Simulation summary

| compound | space group | system | functional | remark | specific surface energy [J/m2] |
|---|---|---|---|---|---|
| HfO2 | P21212 | (010) surface, 5.1 Å film | PET-MAD-S 1.6 (machine-learned potential) | - | 2.81 |
| BN(110) | F-43m | slab thickness = 9.0 Å | revTPSS | doubtful: it includes the strain energy of another functional's geometry | 2.90 |